Simulation summary

Q: What does DFT (r2SCAN) give for SrCu2RhN3 (Cmc2_1)?
A: The mass per unit volume is 5.85 g cm⁻³, the formation energy ΔE_cp relative to the most competing phases is 490 meV/atom, the E_coh is 4.00 eV atom⁻¹ and the DOS(E_F) is 0.15 per eV per atom.

As measured, Ge3Se7 (amorphous, glass) has a density of 4.277 g/cm³ (ultrasonic).
Task: estimate the r²SCAN+rVV10 result for Ge3Se7 (P-1).
Answer: mass per unit volume 4.31 g cm⁻³, formation energy ΔE_cp relative to the most competing phases 51 meV/atom and E_coh 3.33 eV atom⁻¹

Task: estimate the DFT (r2SCAN) result for Pt3AgO (R-3m).
Answer: mass per unit volume 16.30 g cm⁻³, formation energy ΔE_cp relative to the most competing phases 286 meV/atom, E_coh 4.50 eV atom⁻¹ and DOS(E_F) 0.69 per eV per atom

Task: estimate the DFT (r2SCAN) result for KSnSb (P6_3mc).
Answer: mass per unit volume 4.21 g cm⁻³ and formation energy ΔE_cp relative to the most competing phases -43 meV/atom

Task: estimate the r²SCAN+rVV10 result for MgSO3·5H2O (P1).
Answer: mass per unit volume 2.00 g cm⁻³, formation energy ΔE_cp relative to the most competing phases 38 meV/atom and E_coh 3.87 eV atom⁻¹

Task: estimate the r²SCAN+U result for Cu3VO3 (P-3).
Answer: mass per unit volume 6.20 g cm⁻³, formation energy ΔE_cp relative to the most competing phases 111 meV/atom and DOS(E_F) 0.18 per eV per atom

Task: estimate the r²SCAN+rVV10 result for NdFeTe3 (C2/m).
Answer: mass per unit volume 6.74 g cm⁻³, formation energy ΔE_cp relative to the most competing phases 90 meV/atom and DOS(E_F) 0.22 per eV per atom

Q: What does DFT (r2SCAN) give for BaSnRuO5 (P-6m2)?
A: The mass per unit volume is 6.89 g cm⁻³, the formation energy ΔE_cp relative to the most competing phases is 58 meV/atom and the E_coh is 5.15 eV atom⁻¹.

Q: What does r²SCAN+rVV10 give for GaCrMoTe4 (Cm)?
A: The mass per unit volume is 6.65 g cm⁻³, the formation energy ΔE_cp relative to the most competing phases is 73 meV/atom, the E_coh is 3.57 eV atom⁻¹ and the DOS(E_F) is 0.26 per eV per atom.

Task: estimate the r²SCANh result for Li7CdMn6S7Br7 (P3).
Answer: mass per unit volume 3.21 g cm⁻³

Q: What does DFT (r2SCAN) give for Mg2ZrCr (P4/nmm)?
A: The mass per unit volume is 3.92 g cm⁻³, the formation energy ΔE_cp relative to the most competing phases is 55 meV/atom, the E_coh is 3.11 eV atom⁻¹ and the DOS(E_F) is 0.46 per eV per atom.

Q: What does DFT (r2SCAN) give for GeRuSiO6 (P2_1)?
A: The mass per unit volume is 5.02 g cm⁻³, the formation energy ΔE_cp relative to the most competing phases is 79 meV/atom, the E_coh is 5.48 eV atom⁻¹ and the DOS(E_F) is 0.13 per eV per atom.